Calculated properties

crystal & space group & system & method & remark & result \\
\hline
diamond (C) & - & Ag on a lattice site (Ag_C), spin-polarized, total moment 2 μB at charge state +1 and 3 μB at charge state 0 & r2SCAN & the spin is unsure & offset ΔQ of the potential energy curve minima for charge states +1 and 0 0.96 amu^½ Å; maximum atomic displacement between charge states +1 and 0 0.08 Å \\
MoSi₂ & I4/mmm & Mn substitutional on Si (Mn_Si) & optB86b-vdW on r²SCAN geometries & not checked against measurements; may not be converged with the cell's size & Mn impurity formation energy, referenced to bulk Mn and bulk Si 1.72 eV \\
vacant O site near the interface of amorphous Al₂O₃ on bixbyite-phase In₂O₃(001) & - & at a depth of 3.1 Å in amorphous Al₂O₃ from interface 2, 3-fold coordinated by Al & r2SCAN & one site in one model; one charge is only metastable; the same calculation in HSE06 missed its lab check & E(+1/0) − EV in bixbyite In₂O₃ 2.54 eV \\
α-AlF₃(011̄2) with an added AlF₃ monomer & - & ligand transfer F* + CCl4 → Cl* + CFCl3, which hands Cl to the added Al atom (originally bonded to 5 F), 1.92 nm² surface cell & r²SCAN+rVV10 & not checked against measurements; includes a rearrangement after desorption & energy of the desorbed gaseous product relative to its adsorbed state -0.59 eV \\
TaN & P-62m & Na migration by the vacancy mechanism, on Ta's site, paired with a vacancy of Ta, rich limits set by the pure elements or spontaneous vacancies, ignoring other compounds & RPBE on r²SCAN geometries & the same calculation in r2SCAN missed its lab check; may not be converged with the cell's size; diffusion in real samples may be far faster & diffusion activation energy at the equilibrium vacancy concentration under Ta-rich conditions 6.38 eV; diffusion activation energy at the equilibrium vacancy concentration under N-rich conditions 4.41 eV \\
the first transition state in the aqueous oxidation of the Si-Si bond of SiH2(OH)-SiH3 (a cluster model of silicon) by peracetic acid with HF & - & 3 further explicit waters, etchant at 1 mol/L, its parts already together, multistep oxidation; at this point: Si-O forms and H transfer & ωB97M-V/SMD//B3LYP-D4 & - & Wiberg bond index (WBI) for the Si-Si bond to the departing group 0.94; IAO net charge q(Si) of the central atom 0.88 e; partial charge on the leaving silicon from intrinsic atomic orbital analysis 0.33 e; WBI of the forming Si–O bond 0.24 \\
4H-SiC & P6₃mc & Mg substitutional on Si paired with a Mg substitutional on Si (Mg_Si–Mg_Si), 4H polytype, charge +1, spin 5/2, on the hexagonal site of Si and the quasi-cubic site of Si, about Cs symmetry, nucleus: C with 2 Si at 1.81 to 1.82 Å and 2 Mg at 2.06 to 2.08 Å, with the most spin & r²SCAN on HSE06 geometries & in a test radical the isotropic part was over 25% off the all-electron value & isotropic HFCC for ¹³C 18.4 MHz; dipolar part of the ¹³C hyperfine interaction, (A∥ − A_iso)/2 10.1 MHz \\
WC & P6̄m2 & free-standing (0001) nanofilm (thickness 0.71 nm), 5 atomic layers thick, W-terminated top and bottom, top side covered with 6.8 ordered F adatoms per nm², current in the [11̄00] direction at 300 K & RPBE on rescaled r²SCAN geometries & not checked against measurements & ballistic conductance per unit width at E − EF = -0.2 eV 4.42 G₀/nm; ballistic conductance per unit width at E − EF = -0.1 eV 4.75 G₀/nm; ballistic conductance per unit width at E − EF = +0.1 eV 5.43 G₀/nm; ballistic conductance per unit width at E − EF = +0.2 eV 4.55 G₀/nm \\